Computed values

GGA-PBE run on Ru2Ni2SnGeSi2 (Pm) (remark: doubtful: the cell and its end members may not have kept one structure) finished: ΔH_mix relative to RuNiGeSi (Pm) and RuNiSnSi (Pm) = 51.84 meV atom⁻¹